Computed values

| crystal | symmetry | case | theory | remark | result |
|---|---|---|---|---|---|
| C2GaGeV4 | P-6m2 | - | DFT-PBEsol | - | elastic stiffness coefficient c33 324.4 GPa; elastic stiffness coefficient c44 161.6 GPa; isotropic Poisson ratio (VRH) 0.235; longitudinal wave velocity of the polycrystalline aggregate 7.407 km/s; aggregate shear-wave velocity V_S 4.361 km/s; Debye temperature Θ_D from the average sound velocity 636.6 K |
| Cd6Fe | Cmcm | - | MACE-MPA-0 (machine-learned potential) | - | arithmetic mean of the Voigt and Reuss shear moduli 14.32 GPa; isotropic Young's modulus in the Voigt–Reuss–Hill (VRH) scheme 39.19 GPa; highest Γ-point phonon frequency of the simulation cell 180.5 cm-1; isotropic Poisson ratio (VRH) 0.369; longitudinal wave velocity of the polycrystalline aggregate 2.899 km/s; aggregate shear-wave velocity V_S 1.322 km/s |
| ordered LaRh2Ge1.5Si0.5 | P-4m2 | Au atom occupying a Rh lattice site (Au_Rh) (site 1 of 3), 1 out of 16 | WC | - | N(E) within ~0.4 eV of E_F 0.644 states/eV per atom |
| LuO2Rb | P63/mmc | (11-20) slab, thickness t = 6.8 Å | BEEF-vdW | doubtful: it includes the strain energy of another functional's geometry | E_surf 0.8 J m⁻² |
| AgCuMg3Y3Zn | P-6 | neutral Cu-on-Mg antisite defect (Cu_Mg), 27-atom supercell, referenced to the pure elements | hybrid DFT (HSE06) | doubtful: it includes the strain energy of another functional's geometry | energy of formation 0.4 eV |
| Ge2Rh3Zr | P63/mmc | (10-10) slab, thickness t = 11.0 Å | DFT-PBEsol | - | E_surf 2.1 J m⁻² |
| AsGaSZn | R3m | Sn atom occupying a Ga lattice site (Sn_Ga), 1 out of 13 | N12 | doubtful: it includes the strain energy of another functional's geometry | substitution energy 1.7 eV |
| Co2FeSb2Sc | Pmn21 | - | DFT (r2SCAN) | - | N(E) within ~0.4 eV of E_F 0.460 states/eV per atom; spin polarization near the Fermi level 42.64 %; arithmetic mean of the Voigt and Reuss shear moduli 63.85 GPa; isotropic Young's modulus in the Voigt–Reuss–Hill (VRH) scheme 162.9 GPa; maximum site-projected spin moment 3.086 μ_B; isotropic Poisson ratio (VRH) 0.275 |
| Ge2BiInTe5 | P3m1 | neutral Ge-on-In antisite, 36-atom cell | hybrid DFT (HSE06) | - | N(E) within ~0.4 eV of E_F 0.158 states/eV per atom |
| Ba2SrB2O6 | C2/m | - | DFT-PBEsol | - | atomic volume 14 Å3/atom |
| AgAu6In2Sb | Cm | neutral In vacancy (V_In) (10-fold site), 30-atom supercell, referenced to the pure elements | PET-OMat-S (machine-learned potential) | - | energy of formation 1.1 eV |
| In5Sn6 | C2/m | - | DFT (r2SCAN) | - | N(E) within ~0.4 eV of E_F 0.427 states/eV per atom; arithmetic mean of the Voigt and Reuss shear moduli 15.61 GPa; isotropic Young's modulus in the Voigt–Reuss–Hill (VRH) scheme 41.89 GPa; isotropic Poisson ratio (VRH) 0.341; longitudinal wave velocity of the polycrystalline aggregate 3.052 km/s; aggregate shear-wave velocity V_S 1.498 km/s |
| MgZn7S4Se4 | P3m1 | neutral S vacancy (site 3 of 4), 48-atom cell | DD-r2SCANH | - | calculated largest spacing between adjacent energy levels near the Fermi level 2.854 eV; calculated HOMO-LUMO gap 2.854 eV |
| La2Sc2BiSb | I4mm | - | DFT-PBEsol | - | elastic stiffness coefficient c33 120.9 GPa; elastic stiffness coefficient c44 23.74 GPa; isotropic Poisson ratio (VRH) 0.295; longitudinal wave velocity of the polycrystalline aggregate 3.950 km/s; aggregate shear-wave velocity V_S 2.130 km/s; Debye temperature Θ_D from the average sound velocity 232.3 K |
| CmAs | - | (001) thin film, ≈12-Å-thick layer | hybrid DFT (HSE06) | - | magnetic moment 3.5 μB per atom |
| AlRu3Sc2 | Cmmm | (010) slab, thickness t = 6.6 Å | vdW-DF3-opt2 | - | vacuum work function 4.6 eV |
| Cu2GeO4 | C2/c | Au atom occupying a Cu lattice site (Au_Cu), 1 out of 8 | DFT-PBEsol | doubtful: it relaxed to a cell whose proportions differ from the given one's by over 8% | total spin moment per cell 0.658 μ_B; maximum site-projected spin moment 0.519 μ_B |
| Hf3Ta3VZr2 | R3 | - | DFT (LDA) | - | calculated electronic band gap 0.0 eV |
| Ta2NbW3Mo6 | Immm | (001) surface, 13.4 Å film | DFT (r2SCAN) | - | E_surf 3.1 J m⁻² |
| BiO4V | Pnna | neutral O vacancy (Vac_O) (3-fold site), 48-atom supercell, referenced to the pure elements | DFT-PBEsol | - | energy of formation 3.5 eV |
| C2InPTi4 | P-6m2 | (11-20) slab, thickness t = 7.8 Å | r2SCAN+SOC | - | vacuum work function 3.8 eV |
| RuRh2Pd | R-3m | (11-20) surface, 8.0 Å film | HSE12 | - | N(E) within ~0.2 eV of E_F 0.627 states/eV per atom |
| CaFeIrP2 | I-4m2 | - | hybrid DFT (HSE06) | - | N(E) within ~0.4 eV of E_F 0.217 states/eV per atom |
| RhTeBr | P3m1 | Pd substituting for Rh, 1 in 9 | hybrid DFT (HSE06) | doubtful | total spin moment per cell 0.250 μ_B; maximum site-projected spin moment 0.095 μ_B |